LAK on r²SCAN geometries run on amorphous InGaZnO4 of low density (4.75 g/cm³), In atom (bonded to 5 O; 3.62 Å from the defect) at interstitial H (charge -1; as a hydroxyl; nearest metals Zn at 2.4 Å, In at 2.7 Å, In at 2.8 Å, Zn at 2.9 Å and In at 2.9 Å) (remark: such values missed their lab check, which had only other elements; a learned potential made the glass; metals trap two of the electrons, and in HSE06 such forms are almost never as stable as charge +1; includes a lasting rearrangement of the glass) finished: ¹¹⁵In C_Q = -140 MHz